First-principles data

silver oxide (Ag3O) (P-31m) by r2SCAN+rVV10 -> magnetic moment per atom 0.0 μ_B/atom
magnesium niobium nitride (Mg3NbN) (P-3m1) by PBEsol -> magnetic moment per atom 0.0 μ_B/atom
antiperovskite InY3C by r2SCAN+rVV10 -> magnetic moment per atom 0.0 μ_B/atom
BaH2SI2 (Pnma) by r2SCAN -> magnetic moment per atom 0.0 μ_B/atom
Na4HgP2 (R-3m) by r2SCAN+rVV10 -> magnetic moment per atom 0.0 μ_B/atom
Hg2PbSn (P4/mmm) by r2SCAN -> magnetic moment per atom 0.0 μ_B/atom
SrCa2CdO4 (Cmmm) by r2SCAN -> magnetic moment per atom 0.0 μ_B/atom
GaTeCl (P1) by r2SCAN+D4 -> magnetic moment per atom 0.0 μ_B/atom
Ti2CN (I41/amd) by r2SCAN -> magnetic moment per atom 0.0 μ_B/atom
Li2PtSn intermetallic (F-43m) by PBE -> magnetic moment per atom 0.0 μ_B/atom
CoScBN (P4/nmm) by r2SCAN (remark: the magnetic order is undecided) -> magnetic moment per atom 0.0 μ_B/atom
TaMoTe4 (R3m) by r2SCAN+rVV10 -> magnetic moment per atom 0.1 μ_B/atom